Task: estimate the RPBE result for Ti in bcc Mo (at the Σ7 (321)[1̄11] STGB) (1.08 solute atoms per nm²) (remark: the same calculation in r2SCAN missed its lab check; the solute's site lies off the boundary plane).
Answer: E_seg at the most stable site (reference: most stable site in bulk Mo, negative = bound) 0.00 eV